Simulation summary

a free-standing (-101) film of 8 cation layers cut from monoclinic (P21/c) HfO2, with 3 H2O taken up on each face per 35 Å² cell by r²SCAN+rVV10 (remark: not checked against measurements; sensitive to the arrangement of H) => mean cation Bader charge in cation layer 1 (counted from the face with the higher vacuum level) 2.67 e, mean cation Bader charge in cation layer 2 (counted from the face with the higher vacuum level) 2.66 e, mean cation Bader charge in cation layer 3 (counted from the face with the higher vacuum level) 2.65 e, mean cation Bader charge in cation layer 4 (counted from the face with the higher vacuum level) 2.65 e, mean cation Bader charge in cation layer 5 (counted from the face with the higher vacuum level) 2.65 e, mean cation Bader charge in cation layer 6 (counted from the face with the higher vacuum level) 2.65 e
vacuum-separated Hf₀.₅Zr₀.₅O₂ (110) slab containing 2 cation planes and constructed from the tetragonal structure (space group P42/nmc), indexed on a 3.6 × 3.6 × 5.2 Å cell, Hf and Zr in alternate planes, bare, held to its symmetry by r²SCAN+rVV10 (remark: not checked against measurements; keeps its phase only while its symmetry is held) => mean cation Bader charge in cation layer 1 (counted from the surface, mean of both faces) 2.57 e